| crystal | space group | case | theory | remark | result |
|---|---|---|---|---|---|
| MoTi₄GeSi₂ | Imm2 | (001) in-plane biaxial strain of +2.4% | r2SCAN | - | first-shell Si bond distance (max.) 2.915 Å; perpendicular strain ε_⊥ along the (001) normal -2.675 % |
| TaPd6Al | P4/mmm | - | EAM (force field) | without LO-TO splitting | maximum zone-center phonon frequency (no LO-TO splitting) 264 cm-1 |
| Ga₃Ni₁₂Ru | P4/mmm | - | PBEsol | - | formation enthalpy -0.22 eV atom⁻¹ |
| L12 Cu₃Pd | Pm3̄m | uniaxial [001] strain of -1% | vdW-DF | - | electronic density of states near the Fermi level (within about 0.2 eV) 0.352 states/eV per atom; average Fermi velocity 7.490 10⁵ m/s |